Calculated properties

Formula & Space group & Case & Method & Remark & Result \\
\hline
ordered Hf$_{0.5}$Zr$_{0.5}$O$_{2}$ & Pc, no. 7 & Si–Mg defect pair (Si$_{\mathrm{Hf}}$–Mg$_{\mathrm{Hf}}$), ordered alloy, ground-state structure in each charge state & HSE06 & not checked against measurements & defect relaxation volume in charge state -2 at E$_{F}$ = E$_{VBM}$ 7.3 Å3; Ω$_{rel}$ for q = -2 with E$_{F}$ at the conduction-band minimum 3.8 Å3; strain derivative of the defect formation energy, dE_f/dε, for biaxial tension in the (001) plane, q = -2, E$_{F}$ at the VBM -151 meV/%; ∂E$_{form}$/∂ε for [100] uniaxial loading with free lateral relaxation, tensile strain positive, charge -2, Fermi energy at the VBM -32 meV/% \\
reaction AlH(CH$_{3}$)* → AlH* + CH$_{3}$* on Al/Cu-terminated η2-CuAl(001) (axes b < c < a) & - & - & r2SCAN+rVV10//rev-vdW-DF2 & this method puts whole depositions too far uphill & surface reaction energy ΔE, each adsorbate in its own cell 0.11 eV \\
bare Ru(0001) & - & band of the scissor of CH2 bonded to C and Zn (one mode per cell) at the reacting site before the step ZnEt* → Zn* + Et* (earlier: ZnEt2 dissociates at its bond to Et), 1.0 nm² cell & r2SCAN+rVV10 & such values missed their lab check in r2SCAN+rVV10 & harmonic vibrational frequency 1435 1/cm \\
cleavage of the Ge–O bond by HF in water for the GeH$_{2}$(SiH$_{3}$)-OH cluster model of SiGe & - & 1 M etchant, 3 more waters treated explicitly, associative channel & r2SCAN-D4/SMD//B3LYP-D4 & this method missed its lab check & log10 of the Eyring rate constant per bond (s⁻¹) at 25 °C and 1 M etchant 4.3 \\
α-cristobalite SiO2(101) with 4.9 single silanols per nm² & - & band of the bend of OH bonded to Si (the higher in wavenumber of 2 such; one mode per cell) at the reacting site after the step O-SiH2I* + H2O → O-SiH2(OH)* + HI (earlier: SiH2I2 binds at O-H and loses I as HI), 1.6 nm² cell & rev-vdW-DF2 & not checked against measurements; the product may have lower forms & per-cell infrared absorption intensity for light polarized normal to the surface 1.9 km/mol \\
bare Mo(110) & - & Mo atom (bonded to 4 N, and to 2 Mo of the surface) of intact adsorbed Mo(NtBu)2(NMe2)2, coverage 0.65 per nm² & RPBE ΔSCF on r2SCAN+rVV10 geometries & its lab check passed, but had no case like this; at best metastable, as a reacted form is lower; less sure for a transition metal in a compound & binding energy of the Mo 3d5/2 photoemission line (zero at the Fermi level, calibrated using one measured line) 228.17 eV; ΔE$_{B}$(Mo 3d5/2) relative to the substrate line 0.28 eV \\
otherwise H-covered 3C-SiC(001)-2×1 & - & reaction GeH4(g) → GeH3* + H* (dissociative adsorption) at the two atoms of one dimer (bare Si and bare Si), 1.52 nm² cell & transition-state theory on r2SCAN+rVV10 & this method missed its lab check on barriers & log10 of the number of barrier crossings per second per free site from the gas at 1 Torr, 1100 °C 4.0; log10 of the number of barrier crossings per second per free site from the gas at 1 Torr, 1350 °C 4.0; log10 of the number of barrier crossings per second per free site from the gas at 1 Torr, 1600 °C 3.9; lg(k/s⁻¹), adsorbed state → TS, at 1100 °C 11.9; lg(k/s⁻¹), adsorbed state → TS, at 1350 °C 12.0 \\
otherwise adsorbate-free Ge(001)-(2×1) & - & reaction F* + H* → HF(g) (recombinative desorption) at neighbouring atoms of two dimers in one row (Ge-F and Ge-H), 2.56 nm² supercell & r2SCAN+rVV10 & this method missed its lab check on barriers & forward reaction barrier, E$_{a}$,fwd 1.67 eV; reverse activation barrier measured from the adsorbed final state 0.40 eV \\
adsorbed Ru cluster of 6 atoms on fluorinated alpha-Al$_{2}$O$_{3}$ (0001) having 15.3 F/nm² in bridging positions & - & most stable cluster geometry obtained, surface reaction not included & HSE06+D3(BJ)//r2SCAN+rVV10 & the same calculation in r2SCAN+rVV10 missed its lab check; the program warned about an electronic state & binding energy per atom relative to isolated adatoms (positive = bound) 2.32 eV; binding energy per atom relative to free atoms (positive = bound) 2.63 eV; E$_{frag}$ (4 + 2 atoms, fragments adsorbed) 4.67 eV \\
bare β-Si3N4(0001) & - & surface N atom (bonded to 2 Si, and to Si of the adsorbate; 0.1 Å below the adsorbate-free surface's top heavy atom; one of 2 alike) beside intact adsorbed Si2Cl6, coverage 0.67 per nm² & PBEsol ΔSCF on r2SCAN+rVV10 geometries & its lab check passed, but had no case like this; the surface is metastable, as it has a lower form; partly dissociated, with a bond stretched by over 18%; at best metastable, as a reacted form is lower & E$_{B}$(N 1s) (adsorbate-free surface E$_{vac}$ = 0, calibrated to one experimental line) 402.96 eV; ΔE$_{B}$(N 1s) relative to the substrate line 0.15 eV \\
fluorinated wurtzite ZnO(10-10) (F coverage 11.9 nm⁻²) & - & C atom (bonded to 2 C and N) of intact adsorbed aniline, surface coverage 0.75 nm⁻² & r2SCAN ΔSCF on r2SCAN+rVV10 geometries & its lab check passed, but had no case like this; the surface is metastable, as it has a lower form; a bond of the surface opens & E$_{B}$(C 1s) (adsorbate-free surface E$_{vac}$ = 0, calibrated to one experimental line) 292.21 eV \\
fluorinated monoclinic HfO$_{2}$(-111) at a coverage of 18.3 F nm⁻² & - & one impact of a neutral 25 eV Ar atom, incident at 30° from the normal, on a line that passes 1.02 Å from F 1.2 Å above the top and 1.97 Å from F 1.0 Å above the top, slab at 0 K & r2SCAN molecular dynamics & the total energy wasn't well conserved; one trajectory, not a mean & residual kinetic energy of the retained atoms when the run ends at 465 fs 4.95 eV; increase in potential energy at the end of the 465 fs run 6.46 eV; energy dissipated by the damping representing the surrounding solid by the end of the 465 fs run 11.12 eV \\
zircon-type ZrSiO$_{4}$ & - & substitutional Sr impurity at the Zr site & HSE06 & - & minimum Sr–O interatomic distance in charge state 0 2.25 angstrom; off-centre displacement of the Sr atom at charge 0 0.20 angstrom; minimum Sr–O interatomic distance in charge state -2 2.32 angstrom; off-centre displacement of the Sr atom at charge -2 0.00 angstrom \\
Si-doped cubic SrTiO$_{3}$ (Pm-3m) with 6.25% of the Ti sites substituted (1.0×10²¹ cm⁻³) & - & neutral dopants in a periodic supercell, undoped r2SCAN lattice parameters, without SOC & r²SCAN & not checked against measurements & dopant-induced shift of the lowest CBM sublevel 0.029 eV; unfolded spectral weight of the lowest component of the split conduction band minimum 89 %; shift with doping of the next-to-lowest level of the split conduction band minimum (CBM) 0.218 eV; spectral weight carried by the second-lowest level arising from the conduction-band-edge splitting 7 % \\
Nb1 Si2 & P6$_{2}$22, no. 180 & substitutional B impurity at the Si site & RPBE & not checked against measurements & E$_{f}$ − E$_{f}$,min for B sites, Si-rich limit bounded by zero native defect formation energy 1.89 eV \\
gaseous CuCl(vtms) & - & name: chloro(vinyltrimethylsilane)copper & binary-encounter-Bethe (BEB) theory on G0W0 levels//ωB97X-D3(BJ) & not checked against measurements & total electron-impact ionization cross section Q$_{ion}$(70 eV) 22.8 Å²; total electron-impact ionization cross section Q$_{ion}$(100 eV) 22.8 Å²; total electron-impact ionization cross section Q$_{ion}$(200 eV) 19.2 Å²; total electron-impact ionization cross section Q$_{ion}$(500 eV) 12.0 Å²; total electron-impact ionization cross section Q$_{ion}$(1000 eV) 7.45 Å² \\
Si2 Zr1 & Cmcm, no. 63 & Cr diffusion by exchange with a vacancy, Zr-site substitution with a V_Zr partner, c < a < b setting & PBEsol on r2SCAN geometries & not checked against measurements; an upper bound; activation energies built on it missed their lab check & activation energy for migration in the [100] direction 4.31 eV; upper-bound migration barrier for diffusion in the (010) plane 4.56 eV; upper-bound activation energy for migration in three dimensions 5.61 eV; peak energy of the highest impurity–vacancy exchange step, measured from the most strongly bound impurity–vacancy pair 3.24 eV \\
a-InZnO (In:Zn = 1:3) & - & O atom (bonded to 3 In; 2.67 Å from the defect) at an O vacancy with one H 2.4 Å away (charge -1; as H on metal; the missing O was bonded to 1 In and 3 Zn; the metals nearest to the vacant site are In at 1.7 Å, Zn at 1.8 Å, Zn at 2.0 Å, Zn at 2.3 Å and In at 3.3 Å) & r²SCAN & such values missed their lab check; a learned potential made the glass; it may ionize in a larger cell; metals trap two of the electrons, and in HSE06 such forms are almost never as stable as charge +1 & ¹⁷O quadrupole coupling constant (C_Q) 4.98 MHz; asymmetry parameter of the nuclear quadrupole interaction 0.26 \\
interstitial Sr in amorphous BN with sp²-hybridized bonding & - & averaged over cells with only the lowest-energy site of each counted & PBEsol on r2SCAN geometries & not checked against measurements; the glass is a bond-switching model; charge or spin leaves the guest in some cells; a charge between them is left out, as it didn't stay on the guest & (0/2+) transition level above the valence band 1.07 eV \\
Re & P6$_{3}$/mmc, no. 194 & freestanding (10-11) thin film (t = 0.63 nm), slab of 6 atomic layers cleaved to leave Re 0.35 Å above the underlying plane on each face & PBEsol on rescaled r2SCAN geometries & not checked against measurements & per-atom excess energy E$_{exc}$ vs. bulk (0 K) 1.084 eV/atom; effective surface energy γ$_{eff}$ at 0 K (excess energy per nominal area) 3.76 J/m2 \\
one Re atom on free-standing monolayer 1T-TiS2 with one S vacancy in the upper face & - & - & RPBE on r2SCAN+rVV10 geometries & the same calculation in r2SCAN+rVV10 missed its lab check & depth of the deepest binding site below the free-atom energy (positive if bound) 4.86 eV; energy of the transition state for crossing the sheet, with the free atom as zero -3.22 eV; energy at the most stable site relative to an adatom on the pristine sheet -0.55 eV; ΔE$_{TS}$ for passing through the sheet (ref. adatom on pristine sheet) 1.09 eV \\
saddle-point configuration for an inward H hop at the Al-terminated NiAl(100) surface & - & H coverage 1.5 atoms/nm², between the most stable surface site and the most stable subsurface site up to 2.15 Å deep & rev-vdW-DF2 & - & height of H relative to the top atomic plane of the clean surface -0.79 angstrom; distance from the hydrogen atom to its nearest nickel neighbor 1.61 angstrom; distance from the hydrogen atom to its nearest aluminum neighbor 1.87 angstrom; Bader charge of the hydrogen atom -0.69 e \\
InF$_{3}$ surface with (01-12) orientation & - & ligand transfer F* + HCl → Cl* + HF, which hands Cl to a top In atom (originally bonded to 6 F), 1.17 nm² supercell & rev-vdW-DF2//r2SCAN+rVV10 & not checked against measurements & most strongly bound state energy found, relative to the isolated reactants -1.38 eV; ΔE from the most strongly bound state found to the isolated products 1.03 eV \\
ordered Mg$_{0.75}$Cd$_{0.25}$Te & P-43m, no. 215 & substitutional Ag impurity at the Mg site, atomically ordered alloy, growth limit most favourable to defect formation, silver and magnesium chemical potentials of -0.08 and -1.96 eV, respectively, measured from the elements & r2SCAN+rVV10 with HSE06 band edges & not checked against measurements & formation energy in the +1 charge state with the Fermi level at the valence band maximum 0.73 eV; formation energy in the -1 charge state with the Fermi level at the valence band maximum 1.78 eV; defect formation enthalpy with the Fermi energy at midgap 0.40 eV \\
amorphous In-Ga-Zn oxide (In:Ga:Zn = 5:1:6) & - & O atom (bonded to 2 In and 2 Zn; 3.27 Å from the defect) at an O vacancy holding one H (charge +1; as H on metal; the missing O was bonded to 2 In and 2 Zn; nearest metals In at 1.8 Å, In at 2.1 Å, Zn at 2.4 Å, Zn at 2.7 Å and Zn at 2.9 Å) & LAK on r2SCAN geometries & such values missed their lab check; a learned potential made the glass; includes a lasting rearrangement of the glass & ¹⁷O quadrupole coupling constant (C_Q) -1.75 MHz \\
reaction Pt(acac)2(g) + 5 H2(g) → Pt(s) + 4 CO(g) + 6 CH4(g) & - & acac: acetylacetonate & r2SCAN+rVV10//rev-vdW-DF2 & this method missed its lab check, putting depositions too far uphill & ΔE$_{elec}$ of reaction -1.46 eV; reaction free energy at 200 °C with each gas at 1 bar -4.57 eV; reaction free energy at 300 °C with each gas at 1 bar -5.27 eV; reaction free energy at 400 °C with each gas at 1 bar -5.94 eV \\
one Ti atom on free-standing pristine monolayer 1H-WSe$_{2}$, at 4% biaxial tension & - & - & rev-vdW-DF2 on r2SCAN+rVV10 geometries & not checked against measurements; may not be converged; assumes that the spin changes freely; at its deepest site the atom has taken the place of one W, which it pushed off & E$_{b}$ for penetration through the sheet, from the most stable site 2.04 eV \\
adsorbate-free Ir(111) & - & band of the antisymmetric deformation of CH3 bonded to Ir (mixed with the antisymmetric deformation of CH3 bonded to Ga; 2 modes per cell) at the reacting site after the step GaMe3 → GaMe2* + Me*, 1.0 nm² surface cell & r2SCAN+rVV10 & such values missed their lab check in r2SCAN+rVV10; the product may have lower forms & lower end of the band's harmonic frequency range 1427 1/cm; highest harmonic frequency in the band 1436 1/cm \\
amorphous In-Ga-Zn oxide (In:Ga:Zn = 1:4:1) & - & Zn atom (bonded to 4 O; 3.80 Å from the defect) at interstitial H (charge +1; as a hydroxyl; nearest metals Ga at 2.4 Å, Ga at 2.6 Å, In at 2.6 Å, Zn at 2.8 Å and In at 3.3 Å) & r²SCAN & such values missed their lab check; a learned potential made the glass; includes a lasting rearrangement of the glass & ⁶⁷Zn quadrupolar coupling constant C_Q -20.5 MHz; asymmetry parameter of the nuclear quadrupole interaction 0.66 \\
a-InGaO (In:Ga = 3:1) & - & In atom (bonded to 6 O; 2.77 Å from the defect) at interstitial H (charge +1; as a hydroxyl; nearest metals In at 2.6 Å, In at 2.6 Å, In at 2.6 Å, In at 2.8 Å and In at 3.2 Å) & HSE06 on r2SCAN geometries & such values missed their lab check, which had only other elements; a learned potential made the glass; includes a lasting rearrangement of the glass; the sign means little, as η is near 1 & nuclear quadrupole interaction constant C_Q(¹¹⁵In) -123 MHz \\
Ge(GeH$_{3}$)(OH)F-GeH$_{3}$ + F⁻ reaction in water (Ge-Ge cleavage, Ge cluster model) & - & 1 M etchant, 3 more waters treated explicitly, associative channel & LC-ωPBE-D3(BJ)/SMD//B3LYP-D4 & this method missed its lab check; ωB97M-V's barriers for Ge and SiGe are far above those from measured etch rates & activation free energy at 25 °C (largest rise from the reactants or any earlier minimum) 149.3 kJ/mol; log10 of the Eyring rate constant per bond (s⁻¹) at 25 °C and 1 M etchant -13.4 \\
Zn-doped cubic BN (F-43m) with 3.12% of the B sites substituted (2.7×10²¹ cm⁻³) & - & neutral dopants in a periodic supercell, undoped r2SCAN lattice parameters, without SOC & r²SCAN & not checked against measurements; its carriers are neither clearly free nor bound; the valence band edge is ill-defined & calculated mean energy of the minority-spin in-gap impurity band above the valence band maximum 0.29 eV; calculated lower edge of the minority-spin impurity band in the gap relative to the VBM 0.16 eV; calculated minority-spin in-gap impurity band maximum above the valence band edge 0.50 eV; band filling of the minority-spin impurity states in the gap 53 %; degree of localisation on Zn of the minority-spin impurity band in the gap 18 %; contribution from the neighbours of Zn to the impurity band in the band gap (minority spin) 38 % \\